DFT results

Formula; Space group; System; Method; Result
(110) AsBiCa2 surface; #123; 10.0 Å thick film; PBEsol; theoretical energy gap 0.0 eV
AlInPd3Pt3; #12; -; optB88-vdW; average volume per atom 16 Å^3/atom
AlCu11; #189; -; BEEF-vdW; average DOS within approximately ±0.4 eV of the Fermi level 0.298 states/eV per atom
Al5AsSe3Te; #44; -; r2SCAN; "shear sound speed (polycrystalline) 1.865 km/s; Debye temperature derived from elastic moduli 227.4 K"
(010) As5BiY6 surface; #12; 12.4 Å thick film; HSE06; average DOS within approximately ±0.2 eV of the Fermi level 0.051 states/eV per atom
HfMoSb; I4/mmm; Re substituting for Mo, 25% Re; OFR2; average DOS within approximately ±0.4 eV of the Fermi level 0.450 states/eV per atom
ordered IrIn0.2Ga0.8; #123; -; PBEsol; average DOS within approximately ±0.2 eV of the Fermi level 0.279 states/eV per atom
Al2NbTi; #123; neutral aluminum-site vacancy, supercell of 32 atoms; PBEsol; average DOS within approximately ±0.4 eV of the Fermi level 0.655 states/eV per atom